First-principles data

Crystal, Symmetry, System, Functional, Remark, Result
orthorhombic Ru-Bi-Pb compound RuBiPb, "Fdd2, no. 43", -, r2SCAN+rVV10+SOC, -, density of states within about 0.4 eV of the Fermi level 0.675 states/eV per atom
tetragonal In-Al compound InAl₅, "P4/mmm, no. 123", -, r2SCAN+SOC, -, density of states within about 0.4 eV of the Fermi level 0.407 states/eV per atom
tetragonal Mn-Co-Pt compound Mn₃Co₄Pt, "P4̄m2, no. 115", "palladium dopant on a cobalt site (site 3 of 3), 1 of 16 replaced", DFT (PBEsol), doubtful: two programs disagree under PBEsol, density of states within about 0.4 eV of the Fermi level 1.149 states/eV per atom; spin polarisation near the Fermi level -36.14 %; net spin moment of the cell 7.503 μB
trigonal ZrMo₃S₅Te₃, "P3m1, no. 156", -, r2SCAN+D3(BJ), -, density of states within about 0.4 eV of the Fermi level 0.203 states/eV per atom; spin polarisation near the Fermi level 24.24 %; largest spin moment on one atom 0.340 μB
rhombohedral hafnium zirconium titanium nitride Hf₄Zr₂TiN₇, "R3m, no. 160", "oxygen dopant on a nitrogen site (site 4 of 7), 14.3% O-doped", LDA (VWN), -, density of states within about 0.4 eV of the Fermi level 0.351 states/eV per atom
trigonal hafnium niobium sulfide Hf₃NbS₈, "P3̄m1, no. 164", "neutral niobium interstitial, supercell size: 36 atoms", SOGGA, "doubtful: the cells may differ in a second way, such as a distortion that only some of them made, so their differences needn't come from the stated change", density of states within about 0.4 eV of the Fermi level 0.190 states/eV per atom
Sn7Ge6Si3, P3m1, "neutral Sn vacancy (site 6 of 7), 48-atom cell", DFT (PBEsol), -, density of states within about 0.4 eV of the Fermi level 0.202 states/eV per atom
δ-AuSn, -, -, DFT (r2SCAN), -, density of states within about 0.4 eV of the Fermi level 0.326 states/eV per atom
tetragonal Nb-Au compound Nb₃Au₂, "I4/mmm, no. 139", "lutetium dopant on a niobium site (next to 5 Au and 9 Nb), 1 of 15 replaced", WC, -, density of states within about 0.4 eV of the Fermi level 0.704 states/eV per atom
tetragonal Ca-Pt-Au-Al compound CaPtAuAl₂, "P4/nmm, no. 129", "neutral calcium on the gold site, supercell size: 30 atoms", DFT (r2SCAN), -, density of states within about 0.4 eV of the Fermi level 0.475 states/eV per atom
monoclinic Mo-Al compound Mo₃Al₈, "C2/m, no. 12", -, mBEEF, -, density of states within about 0.4 eV of the Fermi level 0.159 states/eV per atom
trigonal Ag-Zn-In compound AgZnIn, "P3m1, no. 156", "tin dopant on an indium site, 1 of 9 replaced", r2SCAN+SOC, -, density of states within about 0.4 eV of the Fermi level 0.312 states/eV per atom